Computed values

Calculations on a Zn atom (neighbours O at 1.83 and 2.09 Å; H at 1.63 Å; nearest metal In at 2.76 Å; 1.63 Å from the defect) at an O vacancy holding one H (charge 0; as H on metal; the missing O was bonded to 2 In and 1 Zn; nearest metals Zn at 1.7 Å, In at 2.3 Å, In at 2.4 Å, Ga at 3.2 Å and Ga at 3.7 Å) in a-InGaZnO₄ (low density, 4.75 g/cc) with LAK on r2SCAN geometries (remark: not checked against measurements; a learned potential made the glass; the isotropic part lacks core polarization; this form is never the stable one in HSE06) yield an isotropic ⁶⁷Zn hyperfine coupling of -7.2 MHz, a principal ⁶⁷Zn hyperfine value (smallest in size) of 4.2 MHz, a principal ⁶⁷Zn hyperfine value (middle in size) of -11.9 MHz and a principal ⁶⁷Zn hyperfine value (largest in size) of -13.9 MHz.